DFT results

r²SCAN run on (110)-oriented tetragonal VWFe2 surface [P4/mmm], 3.9 Å film (remark: doubtful: it includes the strain energy of another functional's geometry) finished: surface energy = 2.74 J/m^2
r²SCAN run on cubic PoSe3 [Im-3m] (remark: doubtful: the k-mesh, or the interpolation on it, may be too coarse) finished: N(E) within ~0.4 eV of E_F = 0.419 states/eV per atom
TASK run on trigonal NbSnPtS6 [P3m1] finished: N(E) within ~0.4 eV of E_F = 0.210 states/eV per atom
HISS run on orthorhombic TiWB2 [Pmc21] finished: N(E) within ~0.2 eV of E_F = 0.128 states/eV per atom
DFT-LDA run on Ca3Au4Sn [R-3m], Cu substituting for Au (14-fold site), 1 in 16 finished: N(E) within ~0.4 eV of E_F = 0.400 states/eV per atom
PET-OMAD-S (machine-learned potential) run on In3Ga2Al3As8 [Cm], neutral Al vacancy (site 3 of 3), 48-atom cell, from the pure elements (remark: doubtful) finished: formation energy = 2.75 eV
GGA-PBEsol run on antiperovskite Cr3NAs (remark: doubtful) finished: N(E) within ~0.4 eV of E_F = 0.835 states/eV per atom, electron spin polarization in an energy window around E_F = 7.70 %, G_VRH = 123.7 GPa, E_VRH = 311.3 GPa, elastic tensor component C11 = 412.0 GPa, elastic tensor component C12 = 136.1 GPa
r²SCAN run on theta-TaN [P-6m2], As atom occupying a Ta lattice site, 1 in 18 finished: unit cell dimension a = 2.936 Å, cell length c = 2.897 Å, mean dopant–neighbour distance over the 6 closest atoms = 2.376 Å, atomic volume change ΔΩ/Ω_0 = 0.435 %
HSE run on Ta5Ni8 [R-3m], (10-11) surface, 4.1 Å film finished: electron work function = 4.58 eV
HSE run on HfZr6C2N5 [Imm2], B substituting for N (site 4 of 5), 1 in 10 finished: substitution energy E_sub = 2.41 eV
GGA-PBEsol run on monoclinic ScIn6AlN8 [C2/m], neutral In monovacancy (site 1 of 3), 32-atom cell finished: net spin magnetic moment per cell = 0.932 μ_B, largest local magnetic moment (spin contribution) = 0.101 μ_B
SCAN0 run on monoclinic Cs6Fe2O5 [Cm], Al atom occupying a Fe lattice site (site 1 of 2), 1 in 4 (remark: doubtful) finished: calculated maximum bandgap in the neighbourhood of the Fermi energy = 2.120 eV